the study of adsorption in the RPA (on RPBE's orbitals and structures) predicts that monoclinic NiRhTe4(31-1) [#12] (sites: 2) has a RPA energy of O at the top site relative to its most stable non-top site of 0.19 eV.

DFT (r2SCAN) predicts that the neutral point defect V_S in tetragonal S4SiZn2 [#82] has a change in net spin moment caused by a single vacancy of 0.00 μB.

HSE06+D3 predicts that tetragonal Bi2OS2 [#129] has an average volume per atom of 20.8 Å3/atom.

DFT (r2SCAN) predicts that orthorhombic GaO7SbY2(100) [#74] has a γ_surf of 1.83 J/m^2.

DFT (r2SCAN) predicts that hexagonal CoGaU(10-10) [#189] has a γ_surf of 1.68 J/m^2.

r2SCAN+rVV10 gives orthorhombic Bi2Sr(021) [#63] a γ_surf of 0.55 J/m^2.

QSGW with the vertex predicts that Ca2PO3N [Pnma] has a quasiparticle band gap from QSGW including vertex corrections of 7.49 eV and an E_g^dir (QSGW + vertex) of 7.49 eV.

r2SCAN+rVV10 gives monoclinic STeZr [#11] a K_0 of 27 GPa.

hybrid DFT (HSE06) gives monoclinic As4BaK5Nb [#9] a theoretical direct band gap of 1.76 eV and a theoretical E_gap with SO coupling of 1.70 eV.

DFT (r2SCAN) gives Tl3NbO4 [P63] a ρ_calc of 6.53 g/cm³, an energy relative to competing phases of 23 meV atom⁻¹ and an atomisation energy per atom of 4.71 eV/atom.

DFT (r2SCAN) predicts that tetragonal AlC4Ti8 [#87] has an average volume per atom of 13.4 Å3/atom.

r2SCAN+D4 predicts that orthorhombic BHo [#63] has a ρ_calc of 8.26 g/cm³, an energy relative to competing phases of 46 meV atom⁻¹ and an electronic DOS g(E_F) of 0.57 per eV per atom.

DFT (r2SCAN) gives orthorhombic AgGa2Lu [#63] a formation enthalpy of -0.44 eV/atom.

r2SCAN+rVV10 predicts that Y3Ni6Zn2 [Im-3m] has a G of 57 GPa and a Young modulus of 146 GPa.

DFT (r2SCAN) gives orthorhombic AlTa3(110) [#63] a workfunction of 4.16 eV.

DFT (r2SCAN) predicts that tetragonal AuCeRh2(101) [#123] has a γ_surf of 1.39 J/m^2.

DFT (r2SCAN) gives monoclinic SbSe4U [#12] a theoretical band gap of 0.65 eV.

Experiment gives B6La (Pm-3m) a Young's modulus of 400 GPa. r2SCAN+rVV10 gives cubic B6La [#221] a G of 141 GPa and a Young modulus of 337 GPa.

DFT (r2SCAN) gives tetragonal In4Pd17Se4 [#87] a formation enthalpy of -0.43 eV/atom.

DFT (r2SCAN) predicts that orthorhombic O20Sn7Ti3(100) [#65] has a γ_surf of 1.06 J/m^2.

r2SCAN+rVV10 gives cubic As3Ga4N [#215] a G of 52 GPa and a Young modulus of 131 GPa.

r2SCAN+rVV10 gives triclinic Ag16Cd7Ge8IrSe24Te8 [#1] (remark: the magnetic order is undecided) a magnetization M of 0.00 μB/atom.

hybrid DFT (HSE06) gives monoclinic CdCu2GeSe2Te2 [#5] a theoretical band gap of 0.74 eV.

r2SCAN+rVV10 predicts that rhombohedral AsSe3Tl3 [#160] has a magnetization M of 0.00 μB/atom.

DFT (r2SCAN) predicts that an isolated Nb impurity in tetragonal CoNiSi4 [#123] has a solution energy of Nb of 0.53 eV, a dissolution energy of niobium at saturation of 1.82 eV and a change in crystal volume on incorporating a single niobium impurity of 9.5 Å^3.

DFT (r2SCAN) predicts that monoclinic BrH2Se2Y(101) [#11] has a γ_surf of 0.09 J/m^2.

r2SCAN+rVV10 predicts that the (0001) surface of Sb3TeI4Cl3 [P3m1] (remark: from the mean of two unlike faces) has an electron affinity (semilocal DFT) of 4.28 eV and an ionization potential (semilocal DFT) of 6.11 eV.

hybrid DFT (HSE06) predicts that tetragonal Ba3O7Zr2 [#139] has a theoretical band gap of 4.68 eV.

hybrid DFT (HSE06) predicts that tetragonal KNdTe4 [#125] (remark: 4f levels left out) has a theoretical direct band gap of 1.57 eV and a theoretical E_gap with SO coupling of 0.74 eV.

DFT (r2SCAN) gives triclinic Cu4Mo5O17 [#2] a surface oxygen vacancy formation energy of 3.64 eV.

DFT (r2SCAN) gives Sc2SnN [P63/mmc] a ΔE for the lowest-energy site swap of two unlike atoms of 5.04 eV.

DFT (r2SCAN) predicts that orthorhombic CaGe2Pd5(103) [#71] has a workfunction of 4.28 eV.